DFT results

Calculations on the reaction Ti-O + NH3 → Ti-NH2 + H-O of one molecule with one Ti-O bond in amorphous TiO₂ network (single site picked for low TS energy, d(Ti–O) = 1.78 Å, attacked Ti coordination 5 O, leaving O coordination 2 Ti, ∠Ti–O–Ti = 131°, results for the product) with r2SCAN+rVV10 (remark: a learned potential made the glass; other bonds change too; the attacked bond doesn't fully break) yield a Ti···O separation of the attacked centre and the leaving atom of 1.97 Å, a r(Ti_attacked–N_molecule) of 2.02 Å, a distance between the attacking molecule's nitrogen and the transferring hydrogen of 3.55 Å and an interatomic distance between the departing O and the migrating H of 1.00 Å.